Simulation summary

Ni₂Pt₃Ag (P-3m1, no. 164)
functional: r2SCAN
N(EF) including spin-orbit coupling: 0.66 per eV per atom

Ba3Rh4In2 (C2/m)
functional: r2SCAN
real permittivity ε′ at 633 nm: 0.16
Im(ε) at 633 nm: 15

CsNaMnS₃ (Cmcm, no. 63)
functional: HSE06
theoretical bandgap energy: 0.14 eV

Y₆AsP₅ (C2/m, no. 12)
functional: r2SCAN
ΔHf: -1.86 eV atom⁻¹

Y₂Ni₄Ge₃Sb (P-4m2, no. 115)
functional: r2SCAN
real permittivity ε′ at 633 nm: -0.01
Im(ε) at 633 nm: 12

Y₈GeBi₃Te₄ (R-3m, no. 166)
functional: r2SCAN+rVV10
occupation n_4d per Y atom: 2.1
occupation n_4s per Ge atom: 1.4
DOS-weighted average of E − EF over occupied Ge 4s states: -8.57 eV
occupation n_4p per Ge atom: 3.3
DOS-weighted average of E − EF over occupied Ge 4p states: -2.14 eV
occupation n_6s per Bi atom: 1.6

Pd₃Sn₂Se₂ (R-3m, no. 166)
functional: r2SCAN
σ_abs/V for a small spherical nanoparticle in water at λ = 400–700 nm: 15 μm²/μm³
σ_abs/V for a small spherical nanoparticle in water at λ = 700–1350 nm: 5.5 μm²/μm³

Fr₃Rh₂H₉ (P6₃/mmc, no. 194)
functional: r2SCAN
EFG Vzz (Rh): -5.81 ×10²¹ V/m²
quadrupole asymmetry parameter for rhodium: 0.00

CaCu₂GeSi (I4mm, no. 107)
functional: r2SCAN
reflectivity for light of wavelength 450 nm: 40 %
reflectivity for light of wavelength 550 nm: 34 %
reflectivity for light of wavelength 633 nm: 39 %
reflectivity for light of wavelength 650 nm: 40 %

(N₂H₆)(HPO₃F)₂ (C2/c, no. 15)
functional: r2SCAN+rVV10
incompressibility: 32 GPa

RbCdInBi2 (I-4m2)
functional: r2SCAN+rVV10
ΔHf: -0.29 eV atom⁻¹

La3YS6 (R-3)
functional: r2SCAN+rVV10
density of states effective mass for electrons: 6.2 m₀
effective density of states at the conduction band edge at 300 K: 3.9e+20 cm⁻³
spacing of the two lowest CBs: 0.00 eV
mh: 2.2 m₀
DOS effective mass m*_DOS (holes): 3.5 m₀
effective valence band density of states (300 K): 1.6e+20 cm⁻³